Calculated properties

Q: What does LAK on r2SCAN geometries give for an O atom (bonded to 3 Ga at 1.84 to 1.98 Å) in gallium zinc oxide (amorphous, 2 Ga per 1 Zn) (non-defective cell, melt-quench realization 3) (remark: such values missed their lab check; a learned potential made the glass; the sign means little, as η is near 1)?
A: The ¹⁷O quadrupole coupling C_Q (eQV_zz/h) is -3.87 MHz.

Q: What does HSE06 on r2SCAN geometries give for an O atom (bonded to 4 In; 2.98 Å from the defect) at an O vacancy holding one H (charge +1; as H on metal; the missing O was bonded to 2 In and 2 Ga; nearest metals Ga at 1.9 Å, In at 2.1 Å, In at 2.3 Å, Ga at 2.5 Å and Ga at 3.7 Å) in indium gallium oxide (amorphous, 1 In per 2 Ga) (remark: such values missed their lab check; a learned potential made the glass; the structure isn't a minimum in HSE06)?
A: The ¹⁷O quadrupole coupling C_Q (eQV_zz/h) is -3.10 MHz.

Q: What does HSE06 on r2SCAN geometries give for an O atom (bonded to 2 In, 1 Ga and 1 Zn; 3.36 Å from the defect) at an O vacancy (charge 0; the missing O was bonded to 2 In and 1 Ga; nearest metals In at 1.5 Å, In at 1.8 Å, Ga at 2.2 Å, In at 3.6 Å and Ga at 3.7 Å) in amorphous indium gallium zinc oxide with an atomic ratio of In:Ga:Zn = 3:2:1 (remark: such values missed their lab check; a learned potential made the glass; the structure isn't a minimum in HSE06)?
A: The ¹⁷O quadrupole coupling C_Q (eQV_zz/h) is 3.35 MHz.

Q: What does LAK on r2SCAN geometries give for an O atom (bonded to 1 In and 2 Ga; 2.87 Å from the defect) at an O vacancy holding one H (charge -1; as H on metal; the missing O was bonded to 1 In, 2 Ga and 1 Zn; nearest metals Zn at 2.1 Å, In at 2.2 Å, Ga at 2.2 Å, Ga at 2.8 Å and Zn at 3.1 Å) in amorphous indium gallium zinc oxide with an atomic ratio of In:Ga:Zn = 1:4:1 (remark: such values missed their lab check; a learned potential made the glass; it may ionize in a larger cell; metals trap two of the electrons, and in HSE06 such forms are almost never as stable as charge +1)?
A: The ¹⁷O quadrupole coupling C_Q (eQV_zz/h) is 3.45 MHz.

Q: What does LAK on r2SCAN geometries give for an O atom (bonded to 4 In at 2.09 to 2.32 Å) in non-crystalline In2O3 (non-defective cell, melt-quench realization 6) (remark: such values missed their lab check; a learned potential made the glass)?
A: The ¹⁷O quadrupole coupling C_Q (eQV_zz/h) is 4.76 MHz.

Q: What does LAK on r2SCAN geometries give for an O atom (bonded to 1 In, 1 Ga and 3 Zn; 2.65 Å from the defect) at an O vacancy holding one H (charge -1; as H on metal; the missing O was bonded to 1 Ga and 3 Zn; nearest metals Zn at 1.6 Å, Zn at 1.8 Å, Ga at 1.9 Å, Zn at 2.0 Å and In at 3.4 Å) in non-crystalline InGaZnO4 (remark: such values missed their lab check; a learned potential made the glass; metals trap two of the electrons, and in HSE06 such forms are almost never as stable as charge +1)?
A: The ¹⁷O quadrupole coupling C_Q (eQV_zz/h) is -2.23 MHz.

Task: estimate the LAK on r2SCAN geometries result for an O atom (bonded to 2 In and 2 Zn at 1.98 to 2.27 Å) in amorphous indium gallium zinc oxide with an atomic ratio of In:Ga:Zn = 2:1:2 (non-defective cell, melt-quench realization 5) (remark: such values missed their lab check; a learned potential made the glass).
Answer: ¹⁷O quadrupole coupling C_Q (eQV_zz/h) 5.71 MHz

Q: What does HSE06 on r2SCAN geometries give for an O atom (bonded to 4 In; 2.76 Å from the defect) at an O vacancy (charge 0; the missing O was bonded to 4 In; nearest metals In at 1.7 Å, In at 1.9 Å, In at 2.3 Å, In at 2.4 Å and Ga at 3.5 Å) in amorphous In-Ga oxide (In:Ga = 2:1) (remark: such values missed their lab check; a learned potential made the glass; it may ionize in a larger cell; the sign means little, as η is near 1)?
A: The ¹⁷O quadrupole coupling C_Q (eQV_zz/h) is -3.37 MHz.